DFT results

zinc-blende AsGa, As-on-Ga antisite defect, charge 0, atom: As with 4 As at 2.57 to 2.61 Å, part of the defect
functional: PBEsol ΔSCF on r2SCAN geometries
remark: such values missed their lab check; one k-point can split like atoms by about 0.3 eV; less sure, as charge may have moved towards the hole
change in arsenic 3d binding energy from its perfect-crystal value: 0.66 eV

Ca/Nb co-substituted Pca2₁ Hf$_{0.5}$Zr$_{0.5}$O$_2$ (Ca on 6.25% of cation sites, Nb on 12.5% of cation sites), at zero stress, single quasirandom Hf$_{13}$Zr$_{13}$Nb$_4$Ca$_2$O$_{64}$ supercell without domain walls, tensor axes: 1 long axis, 3 along P (P = 0 in fluorite)
functional: DFT-r2SCAN
remark: not checked against measurements
C$_{11}$: 323 GPa
C$_{22}$: 370 GPa
C$_{33}$: 361 GPa
C$_{23}$: 121 GPa
C$_{13}$: 92 GPa
C$_{12}$: 122 GPa

gas-phase reaction B(iPr)Cl2 → BHCl2 + propene
functional: transition-state theory on r2SCAN-D4//PBE0-D3(BJ)
remark: not checked against measurements
log10 of the HPL rate constant k∞ in s⁻¹ at 200 °C: -5.8
log10 of the HPL rate constant k∞ in s⁻¹ at 300 °C: -2.6
log10 of the HPL rate constant k∞ in s⁻¹ at 400 °C: -0.3

the aqueous oxidation of the Si-Si bond of SiHF2-SiH3 (a cluster model of silicon) by HO2⁻, 3 further explicit waters, etchant at 1 mol/L, an alternative to the lowest path found, multistep oxidation
functional: PBE0-D3(BJ)/SMD//B3LYP-D4
remark: this method missed its lab check; rough, as a constrained structure stands in for a saddle
ΔG‡ at 25 °C (maximum rise in G from the reactants or any prior minimum): 76.2 kJ mol⁻¹

H interstitial close to the Si(001)/HfO$_2$ interface, 6.9 Å into the amorphous HfO2 from interface 2, the lower (001) face of Si against HfO2, bonded to 1 O at charge +1, bonded to 2 Hf at charge -1
functional: DFT-HSE06
remark: one site in one model
net magnetic moment (spin only) in charge state -1: 0.00 μB
distance from the H atom to its nearest bonded neighbor, Hf, in the -1 charge state: 1.876 Å
atomic charge of H in the intrinsic atomic orbital basis, charge state -1: -0.28 e

AlN(0001), with NH2 on three in four of the top Al atoms and NH3 on the rest, reaction N-H* + MoO2Br2 → N-MoOBr2(OH)*, 1.00 nm² cell
functional: rev-vdW-DF2//r2SCAN+rVV10
remark: not checked against measurements; other bonds change too; the polar slab has an unscreened field
ΔE$_{rxn}$ (separated reactants → adsorbed products, surface annealed): -0.76 eV

gas-phase dissociation BMe2(OSiH3) → BMe2 + SiH3O
functional: r2SCAN-D4//ωB97X-D3(BJ)
remark: not checked against measurements
D_0: 6.08 eV

excess Rh atom in non-crystalline Cu$_{50}$Ta$_{50}$, starting positions at the largest voids, after relaxation, mean over sites
functional: DFT-r2SCAN
remark: a learned potential made the glass
Bader partial charge of rhodium at the transition state of the lowest-activation-energy hop: -1.01 e
Bader volume of Rh at the transition state of the easiest hop: 18.0 Å^3
atomic magnetic moment of Rh at the saddle of the minimum-barrier hop: 0.0 μB
distance from Rh to its nearest atom at the easiest hop's saddle: 2.39 Å

Si(111) with every top Si atom bearing a single F, etch step (*Si)3Si• + NF3(g) → (*Si)3SiF + NF2(g) (the dangling bond taking F from NF3), periodic surface cell, 1.15 nm² in area
functional: transition-state theory on HSE06-D3(BJ)//r2SCAN+rVV10 with a CCSD(T) cluster correction
remark: this method missed its lab check on barriers; semilocal DFT tends to lower or remove radicals' barriers
log10 of the reaction rate per free site (s⁻¹) from the gas at 1 Torr and 25 °C: -2.5
log10 of the reaction rate per free site (s⁻¹) from the gas at 1 Torr and 250 °C: -0.2
log10 of the reaction rate per free site (s⁻¹) from the gas at 1 Torr and 600 °C: 1.3
log10 of the surface reaction rate constant in s⁻¹ at 25 °C, from the adsorbed state: 6.4

monoclinic (P21/c) ZrO2 with Mg on 3.12% of the cation sites and compensating vacancies on 1.56% of the O sites, clamped to the polar phase's (111) plane at +2% biaxial strain, in its own lowest orientation, one quasi-random Zr31MgO63 cell
functional: DFT-PBEsol
remark: not checked against measurements
mean static k value at fixed strain: 21.6
ε$_⊥$ at constant strain (long axis ≈55°, twofold axis ≈55° to the film normal, normal within the obtuse monoclinic angle): 21.9
⟨ε$_∞$⟩: 5.38
lowest principal clamped static permittivity ε^S: 18.5
middle principal static relative permittivity at fixed strain: 22.9
largest eigenvalue of the static dielectric tensor at fixed strain: 23.6

Al$_3$Ru$_2$ in I4/mmm, no. 139, Ru-on-Al antisite defect, 4-fold Wyckoff position with 4mm site symmetry
functional: DFT-r2SCAN
relaxation volume V$_{rel}$ calculated with a supercell of 125 lattice sites: 1.1 Å^3
Bader net charge of the ruthenium atom in the antisite defect: -1.27 e
magnetic moment of the antisite Ru atom: 1.05 μB

beta-Si3N4 in P63/m, C on N's site next to interstitial O, charge +2, spin 1/2, on the N site with 3 Si at a mean 1.73 Å, about C1 symmetry, nucleus: Si with 4 N at 1.70 to 1.92 Å, 2.75 Å from the atom with the most spin
functional: DD-PBE0 on HSE06 geometries
atomic spin population (Voronoi partitioning): 0.024 electrons

diamond-cubic Ge in Fd-3m, no. 227, substitutional O impurity
functional: r2SCAN with HSE06 band edges
remark: an unsure finite-size correction; spin-orbit coupling matters here, and is left out; a less sure level; this method missed its lab check
(-/0) level relative to the valence band maximum: 0.26 eV
(-/0) level's depth below the conduction band minimum: 0.50 eV
observed: Ge (Fd-3m): defect level above the valence band = 0.3 eV (for O, acceptor (0/-), substitutional)

a-InGaZnO$_4$, O atom (bonded to 1 In, 2 Ga and 1 Zn; 2.64 Å from the defect) at an O vacancy holding two H (charge 0; as two H on metals; the missing O was bonded to 2 Ga and 1 Zn; nearest metals Ga at 1.7 Å, Ga at 1.9 Å, Zn at 2.0 Å, Zn at 3.8 Å and In at 3.9 Å)
functional: DFT-r2SCAN
remark: not checked against measurements; a learned potential made the glass; with the core hole its sign may differ
initial-state ΔBE(O 1s) vs. the O mean in the defect-free film: 0.48 eV
initial-state O 1s core-level shift (CLS) from the same atom's binding energy in the pristine structure: -0.04 eV

V_O defect in amorphous In-Zn oxide, In/Zn = 2/1, Fermi level at the conduction band edge, relative to ½O$_2$
functional: HSE06 (relaxed in HSE06)
remark: a learned potential made the glass; not checked against measurements; some of its traps are shallow in r2SCAN, and may ionise in a larger cell
standard deviation of the defect formation energy across sites (q = 0): 0.43 eV

gas-phase reaction BMe2(NMe2) → BHMe2 + MeN=CH2
functional: r2SCAN-D4//PBE0-D3(BJ)
remark: not checked against measurements
one-step enthalpic barrier at 298 K: 238.4 kJ mol⁻¹

4H-CSi, Fe dopant on a Si site, 4H polytype, charge -2, spin 2, on the hexagonal site of Si, about Cs symmetry, nucleus: Fe with 4 C at 2.04 to 2.05 Å, part of the defect and with the most spin
functional: DFT-HSE06
remark: sensitive to the k-mesh
atomic spin population (Voronoi partitioning): 3.482 electrons
integrated s spin density inside the atomic PAW sphere: 0.024 electrons
p-orbital spin population in the atom's PAW sphere: 0.095 electrons
integrated d spin density inside the atomic PAW sphere: 3.214 electrons

reaction Ir(CH2CHCHCH2)(Cp)* → Ir(cyclo[CCHCHCHCH])(CH2CHCHCH2)* + H* on Ir(111)
functional: rev-vdW-DF2
remark: this method missed its lab check
E$_{TS}$ − E$_{IS}$, with the adsorbed reactant as initial state: 0.41 eV
apparent activation barrier, referenced to the gas-phase reactant: -0.60 eV

amorphous gallium zinc oxide with an atomic Ga:Zn ratio of 1:5, O atom (neighbours Ga at 1.89 Å (which has 4 O), Zn at 1.89 Å (3 O), Zn at 2.01 Å (4 O), Zn at 2.06 Å (4 O)), defect-free, melt-quenched sample 2
functional: DFT-r2SCAN
remark: not checked against measurements; a learned potential made the glass
initial-state ΔBE(O 1s) vs. the O mean in the defect-free film: 0.57 eV

monoclinic HfO$_2$, interstitial Ag atom, at the global minimum of its migration energy profile
functional: DFT-PBEsol
remark: a rival form or path lies close; not checked against measurements
relaxation volume of the defect with charge +2, electron chemical potential at the VBM: 11.1 Å^3
relaxation volume for q = +2, E$_F$ at the CBM: 14.1 Å^3

Cl substituting for Rh at the coincidence interface of RhAl(110) with O-terminated α-quartz SiO2(0001), most stable site, one solute atom per 1.25 nm², matched at 10:6 surface cells, rotated by 0°, SiO2 strained by 0.9% and -1.1%
functional: DFT-r2SCAN
remark: an idealized interface, with no sites tried inside the SiO2; the partner has distorted
nearest Rh neighbor distance of the Cl solute: 2.33 Å
nearest O neighbor distance of the Cl solute: 2.91 Å
nearest Al neighbor distance of the Cl solute: 3.13 Å
atoms-in-molecules (AIM) charge of the Cl solute atom: -0.48 e
Voronoi volume V$_V$ of solute Cl: 20.0 Å^3

gaseous Ge(OH)2⁺, doublet, cation of: dihydroxogermanium
functional: ωB97X-D3(BJ)
ZPE: 0.730 eV
minimum harmonic frequency ω$_{min}$: 228 1/cm
highest harmonic frequency: 3792 1/cm

Al$_3$Sc in Pm-3m, no. 221, Cu3Au-type (L1_2), tensile loading in the [111] direction, zero transverse and shear stresses
functional: DFT-r2SCAN
min. phonon freq. (15% tensile strain, small-supercell q-points, excl. Γ acoustic modes, imaginary if < 0): 1.32 THz

gas-phase dissociation MoO2(OMe)⁻ → MoO2 + OCH3⁻
functional: ωB97M-V//ωB97X-D3(BJ)
remark: not checked against measurements
D(0 K): 4.81 eV

rutile TiO$_2$ supercell of 12 formula units containing 1 titanium vacancy and 4 Ta substituting for Ti, space group P1, lowest-energy configuration sampled, fully relaxed at zero pressure, a ≤ b in the parent rutile frame
functional: DFT-PBEsol
remark: the same calculation in r2SCAN+rVV10 missed its lab check; the rutile cell can't hold a distortion that may lower it; functionals disagree on whether it's polar; the cell is polar, so this may be a frozen ferroelectric's response; undoped rutile TiO2 comes out much too soft
soft-mode wavenumber along a: 36 1/cm
soft-mode frequency ω$_s$ in the b direction: 26 1/cm
soft phonon frequency for polarization along c: 26 1/cm
a-axis soft-mode contribution normalized to the a-axis ionic dielectric constant: 0.33
relative weight of the soft mode in the phonon part of the permittivity (E ∥ b): 0.12
soft-mode fraction of the ionic dielectric constant along c: 0.77

breaking of the Al-O bond in a cluster model of Al$_2$O$_3$, Al(OH)F(H$_2$O)-OAl(OH)$_2$(H$_2$O), on reaction with HCl in the aqueous phase, 3 additional explicit water molecules, 1 M preassociated etchant, incoming ligand binds to the metal first
functional: PBE0-D3(BJ)/SMD//B3LYP-D4
remark: this method missed its lab check; the metal has fewer neighbors than in many solids, so may react far more easily than its film; the metal may hold too few waters; ωB97M-V's barriers on metals are below measured ones; forms with a further bridge, which can be much lower, were left out
ΔG‡ at 25 °C (maximum rise in G from the reactants or any prior minimum): 69.8 kJ mol⁻¹
log10 of the reaction rate per bond in 1/s from the Eyring equation at 25 °C with the preassociated etchant complex at 1 M: 0.6

the Σ59 (553)[1-10] symmetric tilt grain boundary in fcc Rh
functional: DFT-r2SCAN
remark: not checked against measurements
work of separation, W$_{sep}$: 3.68 J m⁻²

Be in P6$_3$/mmc, no. 194, cleavage fracture on (11-20) planes, interlayer spacing 1.13 Å at the cleavage plane
functional: PBEsol on rescaled r2SCAN geometries
remark: not checked against measurements
ideal work of separation to form two surfaces relaxed with (1×1) periodicity: 4.62 J m⁻²
rigid W$_{sep}$ (both faces together, unrelaxed): 4.74 J m⁻²
maximum traction under rigid separation (estimated at the r2SCAN peak-traction opening): 34.3 GPa

Zn-doped tetragonal (P42/nmc) Hf$_{0.5}$Zr$_{0.5}$O$_2$ with Zn on 3.12% of cation sites and compensating vacancies on 1.56% of O sites, polar-phase (001) in-plane lattice, ε$_∥$ = 0%, this phase in its lowest-energy epitaxial orientation, single quasirandom Zr$_{16}$Hf$_{15}$ZnO$_{63}$ supercell
functional: r2SCAN+rVV10
remark: not checked against measurements
shortest edge length of the pseudo-cubic unit cell: 5.038 Å
intermediate-length cell edge in the pseudocubic setting: 5.070 Å
longest pseudocubic lattice parameter: 5.243 Å

the aqueous cleavage of the Si-O bond of Si(OSiH3)F2-OSiH3 (a cluster model of SiO2) by water (helped by HF), 3 further explicit waters, etchant at 1 mol/L, associative path
functional: ωB97M-V/SMD//B3LYP-D4
remark: this method missed its lab check
ΔE$_{el}$(separated reactants → reactant complex): -31.0 kJ mol⁻¹
electronic energy of the Si–O bond-forming first transition state with respect to the separated reactants: -22.7 kJ mol⁻¹
ΔE$_{elec}$ of the first intermediate (adduct) vs. separated reactants: -32.7 kJ mol⁻¹
electronic energy of TS2 (2 H transfers) relative to the separated reactants: -6.0 kJ mol⁻¹
electronic energy ΔE of intermediate 2 (adduct) referenced to the free reactants: -34.4 kJ mol⁻¹
third-step (H transfer) transition-state electronic energy relative to the reactants at infinite separation: -12.3 kJ mol⁻¹

MoBr2 in Cmce
functional: optB88-vdW//rev-vdW-DF2
remark: not checked against measurements
E$_{form}$ (from solid Mo and Br₂ gas): -0.93 eV atom⁻¹

SiO$_2$ on polar 4H-SiC surfaces, Si atom (bonded to 3 C at 1.80 to 1.81 Å; 2.4 Å from the defect's centre; 6.1 Å into the 4H-SiC from the interface at the Si face (0001) of 4H-SiC) at a C vacancy with 3 N in place of 3 Si beside it (charge +3; 3.7 Å into the 4H-SiC from the interface at the Si face (0001) of 4H-SiC) in a stack
functional: PBEsol ΔSCF on HSE06 geometries
remark: atoms' shifts narrowly missed their lab check; one small model of the interface; includes a wider rearrangement of the stack; atoms move off their sites; the frozen core made Si's shifts 12% too large in test molecules
Si 2p core-level shift relative to the same atom in the defect-free structure: 0.79 eV
Si 2p core-level shift in the initial-state approximation, with respect to the same atom in the absence of the defect: 1.55 eV
contribution of final-state screening to the silicon 2p XPS shift compared with the same atom without the defect: -0.76 eV